Calculations on a Si dangling bond (backed by two Si and one Ge, a model of the Pb1 centre) near the interface of SiO2 on pseudomorphic Si0.75Ge0.25(001) with the in-plane lattice constant of Si (1.0 Å into the Si0.75Ge0.25 from interface 1, total charge +1, reaction: Si-H → bare Si + H in a nearby bond) with HSE (remark: one path at one site in one model; this method missed its lab check) yield an energy of the transition state relative to the neutral passivated site alone and a hole at the valence edge of Si0.75Ge0.25 of 2.51 eV and an energy of the final state relative to the neutral passivated site alone and a hole at the valence edge of Si0.75Ge0.25 of 1.93 eV.